PdS2F (space group C2221, no. 20)
functional: HSE06
density of states within about 0.2 eV of the Fermi level: 0.268 states/eV per atom

intermetallic Mg2ScSn (space group P4/mmm, no. 123), at p = 2 GPa
functional: WC
density of states within about 0.2 eV of the Fermi level: 0.375 states/eV per atom
mean Fermi velocity: 6.351 10⁵ m/s

intermetallic MgZrZn (space group P4/nmm, no. 129), +3.6% equibiaxial strain in (001), other strain components zero
functional: HSE12s
density of states within about 0.2 eV of the Fermi level: 0.572 states/eV per atom
energy relative to the unstrained cell: 21.62 meV/atom
mean in-plane stress, positive in tension: 4.072 GPa

WPd3 (space group I4/mmm)
functional: rev-vdW-DF2
density of states within about 0.2 eV of the Fermi level: 0.670 states/eV per atom
mean Fermi velocity: 3.863 10⁵ m/s

intermetallic RhRu2Al3 (space group P4/mmm, no. 123)
functional: vdW-DF-C09
density of states within about 0.2 eV of the Fermi level: 0.617 states/eV per atom

MoPdNi2Ge2 (space group P4mm)
functional: PBEsol
density of states within about 0.2 eV of the Fermi level: 0.846 states/eV per atom
shear modulus (Hill average): 63.31 GPa
Young's modulus (Hill average): 172.0 GPa
elastic constant C11: 248.7 GPa
elastic constant C12: 174.8 GPa
elastic constant C13: 167.1 GPa

yttrium nickel silicide YNi2Si2 (space group I4/mmm, no. 139)
functional: LDA
density of states within about 0.2 eV of the Fermi level: 0.618 states/eV per atom

TaNb2S2Se4 (space group P3m1)
functional: rev-vdW-DF2
density of states within about 0.2 eV of the Fermi level: 0.620 states/eV per atom

tantalum silicide TaSi (space group P-6m2, no. 187)
functional: HSE06
density of states within about 0.2 eV of the Fermi level: 0.302 states/eV per atom
mean Fermi velocity: 8.631 10⁵ m/s

RuAl (space group Pm)
functional: r2SCAN+SOC
density of states within about 0.2 eV of the Fermi level: 0.612 states/eV per atom

MgTiCuZn (space group F-43m), +3% biaxial strain in the (110) plane
functional: LDA
density of states within about 0.2 eV of the Fermi level: 0.528 states/eV per atom
mean Fermi velocity: 4.146 10⁵ m/s
energy relative to the unstrained cell: 17.57 meV/atom
mean in-plane stress, positive in tension: 5.972 GPa

Ti3Co2Ag3 (space group P-62m), on the lattice of Ti3Co2Cu3
functional: PBEsol
density of states within about 0.2 eV of the Fermi level: 0.652 states/eV per atom

BaCaPtGa (space group R3m)
functional: PBEsol
density of states within about 0.2 eV of the Fermi level: 0.910 states/eV per atom
shear modulus (Hill average): 9.51 GPa
Young's modulus (Hill average): 25.05 GPa
elastic constant C11: 63.95 GPa
elastic constant C12: 35.97 GPa
elastic constant C13: 10.75 GPa

SrAg2Au (space group R3m)
functional: r2SCAN
density of states within about 0.2 eV of the Fermi level: 0.309 states/eV per atom
mean Fermi velocity: 7.998 10⁵ m/s
Drude plasma energy (mean over directions): 5.002 eV
Drude plasma energy (in the basal plane): 5.572 eV
Drude plasma energy (along c): 3.604 eV
resistivity times mean free path, ρλ (mean over directions): 18.02 10⁻¹⁶ Ω m²

intermetallic MgYRh4 (space group F-43m, no. 216)
functional: r2SCAN
density of states within about 0.2 eV of the Fermi level: 0.734 states/eV per atom
Drude plasma energy (mean over directions): 4.609 eV
resistivity times mean free path, ρλ (mean over directions): 11.40 10⁻¹⁶ Ω m²

GaGe (space group P4/nmm)
functional: r2SCAN
density of states within about 0.2 eV of the Fermi level: 0.419 states/eV per atom

Fe (space group Fm-3m, no. 225), at p = 5 GPa
functional: LDA
remark: doubtful
density of states within about 0.2 eV of the Fermi level: 1.534 states/eV per atom
mean Fermi velocity: 3.953 10⁵ m/s
shear modulus (Hill average): 206.9 GPa
Young's modulus (Hill average): 522.4 GPa
elastic constant C11: 533.8 GPa
elastic constant C12: 283.3 GPa
experimental value: Fe (Im-3m) at ambient pressure: shear modulus 81.4 GPa (polycrystal, 293 K, soft); Fe (bcc, Im-3m) at ambient pressure: Young's modulus 200 GPa (average)

HfGaZn (space group Imma), on the lattice of HfGaAl
functional: PBEsol
density of states within about 0.2 eV of the Fermi level: 0.564 states/eV per atom
Drude plasma energy (mean over directions): 3.746 eV
resistivity times mean free path, ρλ (mean over directions): 14.81 10⁻¹⁶ Ω m²

hexagonal TaB2, -2% uniaxial strain parallel to [11-20]
functional: rMS-RPBEl
density of states within about 0.2 eV of the Fermi level: 0.338 states/eV per atom
mean Fermi velocity: 8.800 10⁵ m/s
energy relative to the unstrained cell: 6.340 meV/atom
uniaxial stress, positive in tension: -11.32 GPa

TiMoCu2 (space group Imm2), on the lattice of TiMoAl2
functional: r2SCAN
density of states within about 0.2 eV of the Fermi level: 1.190 states/eV per atom
mean Fermi velocity: 1.768 10⁵ m/s
Drude plasma energy (mean over directions): 2.843 eV
resistivity times mean free path, ρλ (mean over directions): 12.47 10⁻¹⁶ Ω m²

intermetallic CoAuSn4 (space group P4/mmm, no. 123)
functional: HSE03
density of states within about 0.2 eV of the Fermi level: 0.466 states/eV per atom

YbIn2Sb2 (space group P-3m1), on the lattice of YbCd2Sb2
functional: r2SCAN
density of states within about 0.2 eV of the Fermi level: 0.608 states/eV per atom

intermetallic HfPd6In (space group P4/mmm, no. 123)
functional: LDA
density of states within about 0.2 eV of the Fermi level: 0.366 states/eV per atom

vanadium silicide V2Si (space group I4/mcm, no. 140), cell parameters taken from Mo2Si
functional: LDA (VWN)
density of states within about 0.2 eV of the Fermi level: 1.210 states/eV per atom

intermetallic Mo2RuAl (space group P4mm, no. 99)
functional: PBEsol
density of states within about 0.2 eV of the Fermi level: 0.797 states/eV per atom
mean Fermi velocity: 3.030 10⁵ m/s
Drude plasma energy (mean over directions): 4.271 eV
Drude plasma energy (in the basal plane): 4.569 eV
Drude plasma energy (along c): 3.603 eV
resistivity times mean free path, ρλ (mean over directions): 10.82 10⁻¹⁶ Ω m²

NbSiC2 (space group R3m)
functional: PBEsol
density of states within about 0.2 eV of the Fermi level: 0.463 states/eV per atom
mean Fermi velocity: 3.365 10⁵ m/s

RuAu3 (space group Cmmm), on the lattice of RuRh3
functional: optB86b-vdW
density of states within about 0.2 eV of the Fermi level: 0.809 states/eV per atom
mean Fermi velocity: 3.852 10⁵ m/s

cadmium oxide CdO (space group Fm-3m, no. 225)
functional: v2-sregTM
density of states within about 0.2 eV of the Fermi level: 0.217 states/eV per atom
mean Fermi velocity: 2.093 10⁵ m/s

NaCuSe (space group P-6m2)
functional: PBEsol
density of states within about 0.2 eV of the Fermi level: 0.041 states/eV per atom
shear modulus (Hill average): 19.89 GPa
Young's modulus (Hill average): 51.94 GPa
elastic constant C11: 127.7 GPa
elastic constant C12: 64.29 GPa
elastic constant C13: 10.85 GPa

tantalum oxide TaO (space group R-3m, no. 166)
functional: rev-vdW-DF2
density of states within about 0.2 eV of the Fermi level: 0.420 states/eV per atom
mean Fermi velocity: 7.901 10⁵ m/s

TiCo2P2 (space group P-3m1)
functional: PBEsol
density of states within about 0.2 eV of the Fermi level: 0.735 states/eV per atom
shear modulus (Hill average): 87.24 GPa
Young's modulus (Hill average): 227.3 GPa
elastic constant C11: 306.1 GPa
elastic constant C12: 154.2 GPa
elastic constant C13: 132.5 GPa

nickel cobalt germanide NiCo2Ge2 (space group P3m1, no. 156)
functional: LDA
density of states within about 0.2 eV of the Fermi level: 0.827 states/eV per atom